r2SCAN predicts that the (100) facet of monoclinic C4HfNb5 in C2/m (6.6-Å-thick slab) (remark: doubtful) has a mean density of states in a window of roughly ±0.2 eV centred on E_F of 0.866 states/eV per atom.